Computed values

| Formula | Case | Functional | Remark | Energy of mixing from GaAlTe2 and InAlTe2 as such sheets [meV/atom] |
|---|---|---|---|---|
| In2GaAl3Te6 | 2D slab | DFT (PBE) | doubtful: the cell and its end members may not have kept one structure | 0.361 |